Calculated properties

At the transition-state theory on r2SCAN+rVV10 level, the reaction [C6H5O]* + MoCl5 → Cl* + [C6H5O]MoCl4 at a full inhibitor layer of phenol (bound by phenol + OH* → C6H5O* + H2O; 4.1 per nm²), less one molecule per cell, on a-SiO2 with a surface OH coverage of 4.1 per nm² (1.45 nm² supercell, gas pressure 10 Pa) (remark: not checked against measurements; one patch of a glass that a learned potential made; the slab has a lower form; with estimated vibrations) shows an Ea for desorption of the gaseous product (Arrhenius, 400 °C) of 0.88 eV, a log10 of the frequency factor for desorption of the gaseous product in s⁻¹ at 400 °C of 19.6 and a common logarithm of k_des in s⁻¹ for the volatile product at 400 °C of 13.0.
According to transition-state theory on rev-vdW-DF2//r2SCAN+rVV10, the reaction F* + Hf(NMe2)4 → NMe2* + HfF(NMe2)3 (Hf(NMe2)4 = tetrakis(dimethylamido)hafnium) on amorphous HfO2 with a surface F density of 6.7 nm⁻² (1.19 nm² supercell, gas pressure 10 Pa) (remark: not checked against measurements; one patch of a glass that a learned potential made; the slab has a lower form) has an Ea for desorption of the gaseous product (Arrhenius, 250 °C) of 1.57 eV and a common logarithm of k_des in s⁻¹ for the volatile product at 250 °C of 6.2.